Computed values

Compound  System  Functional  Remark  Result
the aqueous reaction H2O + SiH3(NHSiH3) → SiH3(NH2) + SiH3(OH)  undissociated molecules at 1 mol/L in pure water, no explicit solvent  LC-ωPBE-D3(BJ)/SMD//B3LYP-D4  checked against only a few measurements  Gibbs free energy of reaction at 25 °C -26.0 kJ/mol
aq. reaction producing SiH2(OH)2 + SiH4 from H2O + SiH2(OH)(SiH3)  1 M in pure H2O, no dissociation, no explicit solvent waters  PBE0-D3(BJ)/SMD//B3LYP-D4  checked against only a few measurements  Gibbs free energy of reaction at 25 °C -98.7 kJ/mol
the aqueous reaction HF + Sn(OH)3(OIn(OH)2(H2O)) → InF(OH)2(H2O) + Sn(OH)4  undissociated molecules at 1 mol/L in pure water, no explicit solvent  LC-ωPBE-D3(BJ)/SMD//B3LYP-D4  checked against only a few measurements; the continuum hydrates HF too weakly  Gibbs free energy of reaction at 25 °C -44.3 kJ/mol
aq. reaction producing GeH(GeH3)2(ONH2) + H2 from NH2OH + GeH2(GeH3)2  1 M in pure H2O, no dissociation, no explicit solvent waters  LC-ωPBE-D3(BJ)/SMD//B3LYP-D4  checked against only a few measurements  Gibbs free energy of reaction at 25 °C 14.6 kJ/mol
conversion of Si(OH)3(OB(OH)2) and H2O2 into B(OH)2(OOH) and Si(OH)4 in water  1 M in pure H2O, no dissociation, no explicit solvent waters  ωB97M-V/C-PCM//B3LYP-D4  checked against only a few measurements  Gibbs free energy of reaction at 25 °C 6.3 kJ/mol
aq. reaction producing GeH2(OH)2 + SH(GeH3) from H2O + S(GeH3)(GeH2OH)  1 M in pure H2O, no dissociation, no explicit solvent waters  ωB97M-V/C-PCM//B3LYP-D4  checked against only a few measurements  Gibbs free energy of reaction at 25 °C 5.1 kJ/mol
aqueous reaction HF + H14Si9 (SMILES [SiH2]1[SiH]2[SiH2][SiH]3[SiH2][SiH]1[SiH2][SiH]3[SiH2]2) → H13FSi9 (SMILES F[Si]12[SiH2][SiH]3[SiH2][SiH]([SiH2][SiH]1[SiH2]3)[SiH2]2) + H2  1 M in pure H2O, no dissociation, no explicit solvent waters  ωB97M-V/C-PCM//B3LYP-D4  checked against only a few measurements  Gibbs free energy of reaction at 25 °C -72.3 kJ/mol
aq. reaction producing SiF3Cl + SiH3(OH) from HCl + SiF3(OSiH3)  1 M in pure H2O, no dissociation, no explicit solvent waters  DLPNO-CCSD(T)/CBS//B3LYP-D4 plus ωB97M-V/SMD solvation  checked against only a few measurements  Gibbs free energy of reaction at 25 °C 36.4 kJ/mol
aq. reaction producing H2O + GeF2(OH)(GeH3) from H2O2 + GeHF2(GeH3)  1 M in pure H2O, no dissociation, no explicit solvent waters  r2SCAN-D4/SMD//B3LYP-D4  checked against only a few measurements  Gibbs free energy of reaction at 25 °C -384.9 kJ/mol
aq. reaction producing SiH3(NH2) + SiH(OH)(NH2)2 from SiH(NH2)2(NHSiH3) + H2O  1 M in pure H2O, no dissociation, no explicit solvent waters  DLPNO-CCSD(T)/CBS//B3LYP-D4 plus ωB97M-V/SMD solvation  checked against only a few measurements  Gibbs free energy of reaction at 25 °C -38.9 kJ/mol
aq. reaction producing NH3 + GaBr(OH)2(H2O) from HBr + Ga(OH)2(NH2)(H2O)  1 M in pure H2O, no dissociation, no explicit solvent waters  DLPNO-CCSD(T)/CBS//B3LYP-D4 plus ωB97M-V/SMD solvation  checked against only a few measurements  Gibbs free energy of reaction at 25 °C -29.7 kJ/mol
the aqueous reaction HF + Si(OH)3(OHfF3) → Si(OH)4 + HfF4  undissociated molecules at 1 mol/L in pure water, no explicit solvent  ωB97M-V/SMD//B3LYP-D4  checked against only a few measurements; the continuum hydrates HF too weakly  Gibbs free energy of reaction at 25 °C -36.7 kJ/mol; electronic reaction energy ΔE -25.7 kJ/mol
aq. reaction producing Si(OH)2(SiH3)2 + GeH4 from H2O + Si(OH)(GeH3)(SiH3)2  1 M in pure H2O, no dissociation, no explicit solvent waters  LC-ωPBE-D3(BJ)/SMD//B3LYP-D4  checked against only a few measurements  Gibbs free energy of reaction at 25 °C -73.6 kJ/mol
the aqueous reaction HF + SiHCl(SiH3)2 → HCl + SiHF(SiH3)2  undissociated molecules at 1 mol/L in pure water, no explicit solvent  r2SCAN-D4/SMD//B3LYP-D4  checked against only a few measurements; the continuum hydrates HF too weakly  Gibbs free energy of reaction at 25 °C -17.1 kJ/mol
the aqueous reaction HCl + Zn(OH)(OGa(OH)2(H2O))(H2O)2 → Ga(OH)3(H2O) + ZnCl(OH)(H2O)2  undissociated molecules at 1 mol/L in pure water, no explicit solvent  ωB97M-V/SMD//B3LYP-D4  checked against only a few measurements  Gibbs free energy of reaction at 25 °C -42.1 kJ/mol; electronic reaction energy ΔE -19.9 kJ/mol
the aqueous reaction HOCl + GeH2(GeH3)2 → HCl + GeH2(GeH3)(OGeH3)  undissociated molecules at 1 mol/L in pure water, no explicit solvent  LC-ωPBE-D3(BJ)/SMD//B3LYP-D4  checked against only a few measurements  Gibbs free energy of reaction at 25 °C -258.9 kJ/mol
aq. reaction producing NH3 + GaCl2(OH)(H2O) from H2O + GaCl2(NH2)(H2O)  1 M in pure H2O, no dissociation, no explicit solvent waters  PBE0-D3(BJ)/SMD//B3LYP-D4  checked against only a few measurements  Gibbs free energy of reaction at 25 °C 53.3 kJ/mol
aq. reaction producing CH4 + Si(ONH2)(OSiH3)3 from Si(CH3)(OSiH3)3 + NH2OH  1 M in pure H2O, no dissociation, no explicit solvent waters  PBE0-D3(BJ)/SMD//B3LYP-D4  checked against only a few measurements  Gibbs free energy of reaction at 25 °C -74.4 kJ/mol
aq. reaction producing CH3COOH + Si(OH)(OSiH3)3 from CH3C(O)OOH + SiH(OSiH3)3  1 M in pure H2O, no dissociation, no explicit solvent waters  ωB97M-V/C-PCM//B3LYP-D4  checked against only a few measurements  Gibbs free energy of reaction at 25 °C -442.2 kJ/mol
aq. reaction producing CH3COOH + SiH2F(OSiH3) from CH3C(O)OOH + SiH2F(SiH3)  1 M in pure H2O, no dissociation, no explicit solvent waters  r2SCAN-D4/SMD//B3LYP-D4  checked against only a few measurements  Gibbs free energy of reaction at 25 °C -518.0 kJ/mol
aq. reaction producing Ge(OH)(SiH3)2(OSiH3) + SiH4 from H2O + Ge(SiH3)3(OSiH3)  1 M in pure H2O, no dissociation, no explicit solvent waters  r2SCAN-D4/SMD//B3LYP-D4  checked against only a few measurements  Gibbs free energy of reaction at 25 °C -21.0 kJ/mol
aq. reaction producing HCl + SiFCl3 from SiCl4 + HF  1 M in pure H2O, no dissociation, no explicit solvent waters  PBE0-D3(BJ)/SMD//B3LYP-D4  checked against only a few measurements; the continuum hydrates HF too weakly  Gibbs free energy of reaction at 25 °C -33.9 kJ/mol
aq. reaction producing H2O + P(O)(OH)2(OGeH2GeH3) from H3PO4 + GeH2(OH)(GeH3)  1 M in pure H2O, no dissociation, no explicit solvent waters  PBE0-D3(BJ)/SMD//B3LYP-D4  checked against only a few measurements  Gibbs free energy of reaction at 25 °C -14.7 kJ/mol
reaction in water with HF and Ge(OH)3(OGeF(OH)2) as reactants and GeF2(OH)2 and Ge(OH)4 as products  1 M in pure H2O, no dissociation, no explicit solvent waters  LC-ωPBE-D3(BJ)/SMD//B3LYP-D4  checked against only a few measurements; the continuum hydrates HF too weakly  Gibbs free energy of reaction at 25 °C -21.1 kJ/mol